First-principles data

formula; system; theory; remark; result
monoclinic ZrO2(-111) hydroxylated to 4.5 bridged OH groups/nm²; "surface Zr atom (bonded to 6 O, and to N of the adsorbate; 1.5 Å below the adsorbate-free surface's top heavy atom) beside intact adsorbed SiMe3(NMe2), adsorbate coverage of 0.75 per nm²"; PBEsol ΔSCF on r2SCAN+rVV10 geometries; "its lab check passed, but had no case like this; its calibration, in a metal, may not carry over; a bond of the surface opens; less sure for a transition metal in a compound"; core-level Zr 3d5/2 binding energy (from the vacuum level of the adsorbate-free surface, calibrated to one measured line) 185.69 eV
Ga-Zn-O in the amorphous phase (Ga:Zn at. ratio 1:5); "O atom (bonded to 4 Zn; 2.61 Å from the defect) at an O vacancy holding one H (charge -1; as H on metal; the missing O was bonded to 2 Ga and 1 Zn; nearest metals Ga at 1.7 Å, Zn at 1.8 Å, Ga at 2.5 Å, Zn at 3.1 Å and Zn at 3.3 Å)"; r2SCAN; "such values missed their lab check; a learned potential made the glass; metals trap two of the electrons, and in HSE06 such forms are almost never as stable as charge +1; the sign means little, as η is near 1"; "quadrupole coupling C_Q of ¹⁷O -1.70 MHz; field-gradient asymmetry η 0.95"
the gas-phase dissociative ionization e⁻ + HfCl4(py) → HfCl3(py)⁺ + Cl + 2 e⁻; py: pyridine; r2SCAN-D4//ωB97X-D3(BJ); not checked against measurements; thermochemical threshold energy at 0 K 10.33 eV
H_O in a-InZnO (In:Zn = 1:1); 15 sampled electron trap sites, EF at the CBM; HISS; "a learned potential made the glass; not checked against measurements"; share of sites whose stable charge is +1 100 %
amorphous InGaZnO4; O atom (bonded to 2 In, 1 Ga and 1 Zn at 1.96 to 2.40 Å), defect-free, quenched sample 6; LAK on r2SCAN geometries; "such values missed their lab check; a learned potential made the glass"; quadrupole coupling C_Q of ¹⁷O 2.75 MHz
substitutional F at the O site in amorphous Ga2O3; mean value over the sites; DD-PBE0; "a learned potential made the glass; not checked against measurements"; "reaction energy of filling the O vacancy (negative if favourable) (from ½F2, charge 0 when empty and +1 when filled, Fermi level at the conduction band minimum) -3.17 eV; reaction energy of filling the O vacancy (negative if favourable) (from ½F2, charge +2 when empty and +1 when filled, Fermi level at the conduction band minimum) -5.86 eV"
oxygen vacancy with incorporated nitrogen near the interface between amorphous Al2O3 and the amorphous In3GaZn2O8 beneath it; distance from interface 1 into the amorphous In3GaZn2O8: 2.6 Å; HISS; "one site in one model; a metastable level in HSE06; includes a wider rearrangement of the stack; the same calculation in HSE06 missed its lab check"; transition level above valence band of amorphous In3GaZn2O8 (0/-1) 1.92 eV
PtCl(CO)2* on Si-terminated PtSi(011) (setting with b < a < c); -; r2SCAN+rVV10//rev-vdW-DF2; "the same calculation in rev-vdW-DF2 missed its lab check; a bond is so stretched that an adsorbate may be little more than its pieces; some starts fell apart, so it may be short-lived"; formation energy (against Pt(s), CH4(g), H2O(g), HCl(g) and H2(g)) 3.16 eV
rhodium metal; r2SCAN-optimized geometry; PBEsol; -; "ballistic conductance per area (across the (001) plane) 2.36 ×10¹⁵ S/m²; ballistic conductance per area (across the (110) plane) 2.30 ×10¹⁵ S/m²; ballistic conductance per area (across the (111) plane) 2.20 ×10¹⁵ S/m²"
alpha-quartz silica; Be(Si), net spin moment: 1 μB for charge +1, 0 μB for charge 0; HISS; "the same atoms are lower as another defect; the spin is unsure; the carrier changes its orbital on the way; such barriers missed their lab check, and real ones can be far lower"; Marcus capture barrier (hole capture at charge 0) 0.02 eV
adsorbed layer of Cl atoms on Mo(321); periodic surface cell of 1.11 square nanometres; rev-vdW-DF2; -; "mean formation energy per adsorbate (0.9 per nm², against Cl2(g)) -3.28 eV; mean formation energy per adsorbate (3.6 per nm², against Cl2(g)) -3.22 eV; mean formation energy per adsorbate (5.4 per nm², against Cl2(g)) -3.10 eV; mean formation energy per adsorbate (7.2 per nm², against Cl2(g)) -2.97 eV; mean formation energy per adsorbate (9.0 per nm², against Cl2(g)) -2.80 eV; mean formation energy per adsorbate (10.8 per nm², against Cl2(g)) -2.65 eV"
reaction Rh(acac)3* → Rh(CH3C(O)CC(CH3)O)(acac)2* + H* on Al/Rh-terminated RhAl(110); acac: acetylacetonate; r2SCAN+rVV10//rev-vdW-DF2; "this method puts whole depositions too far uphill; the surface itself rearranges; close to its periodic image, so may depend on the cell's size"; reaction energy (each species adsorbed separately) -2.47 eV
In2O3 in the amorphous phase; "O atom (bonded to 3 In; 2.96 Å from the defect) at interstitial H (charge +1; as a hydroxyl; nearest metals In at 2.9 Å, In at 2.9 Å, In at 2.9 Å, In at 3.1 Å and In at 3.1 Å)"; LAK on r2SCAN geometries; "such values missed their lab check; a learned potential made the glass"; quadrupole coupling C_Q of ¹⁷O 5.45 MHz
amorphous oxide with a metal composition of In:Ga:Zn = 1:1:4; "O atom (neighbours Zn at 1.89 Å (which has 3 O), Zn at 2.05 Å (5 O), Zn at 2.06 Å (4 O), Zn at 2.15 Å (4 O); 2.86 Å from the defect) at an O vacancy (charge 0; the missing O was bonded to 4 Zn; nearest metals Zn at 1.7 Å, Zn at 1.8 Å, Zn at 2.0 Å, Zn at 2.1 Å and Zn at 2.8 Å)"; r2SCAN ΔSCF; "not checked against measurements; a learned potential made the glass"; core-level O 1s binding-energy shift (relative to its element's mean in the defect-free film) 0.14 eV
Ru thermal ALD on Ru(0001) with Ru3(CO)12 as the precursor and O2 as the co-reactant; doses: 10 Pa for 2 s then 100 Pa for 10 s, with 5 s purges; a mean-field microkinetic model on r2SCAN+rVV10//rev-vdW-DF2 (worse than guessing on published processes); "this model missed its lab check; the model has no sink for the precursor's carbon, so any that stays limits growth"; lowest temperature of the ALD window (scanned from 50 to 400 °C) 100 °C
Si(100)-(2×1), with one NH2 and one H on each dimer, and every NH2 on the same side of the row; recoil ejection of H from the surface, kick along the outward normal to the H atom, which has 1 H-N bond to the surface and is outermost, 1.18 nm² cell at 0 K; HSE06 on r2SCAN geometries; the same calculation in r2SCAN missed its lab check on differences between elements' cohesive energies; frozen-atom removal energy (to take neutral H far away with every atom frozen) 4.78 eV